Formula & System & Method & Remark & Smallest bonded Si–Si distance [Å] & Upper end of the Si–Si bond-length range [Å] & Si–Cl bond length to the adsorbate [Å] \\
\hline
clean Si(111)-(2×2) adatom–rest-atom surface & surface Si atom (bonded to 4 Si, and to Cl of the adsorbate; 0.1 Å above the adsorbate-free surface's top heavy atom) beside intact adsorbed HfCl4, adsorbed at an areal density of 0.65/nm² & r²SCAN+rVV10 & the real surface's full reconstruction is left out; partly dissociated, with a bond stretched by over 18%; at best metastable, as a reacted form is lower & 2.43 & 2.56 & 2.25 \\